First-principles data

A film with its surfaces parallel to the (100) planes of LaIrAl3 (roughly 9 Å in thickness, outermost Al sites occupied by Ga) was studied in PBEsol, where its mean nearest-neighbour (NN) spacing equals 2.580 Å, its distance between the outermost atomic planes equals 6.724 Å and its nearest-neighbor distance between a substituted site and the rest of the film equals 2.462 Å.